First-principles data

MoFeRhNi [I-4m2], neutral Fe-on-Ni antisite, 36-atom cell, from the pure elements by PBEsol -> formation energy 0.29 eV
tetragonal Ti9ZnIn2 [P4/mmm, #123], neutral titanium vacancy (V_Ti) (site 2 of 4), 24-atom cell, from the pure elements by PET-OMAD-S (machine-learned potential) -> formation energy 1.76 eV
MgVRuCo [F-43m], neutral Mg vacancy, 32-atom cell, from the pure elements by PBEsol -> formation energy 2.08 eV
cubic InNiSb [F-43m, #216], neutral antimony vacancy (V_Sb), 24-atom cell, from the pure elements by r2SCAN (remark: doubtful) -> formation energy 1.42 eV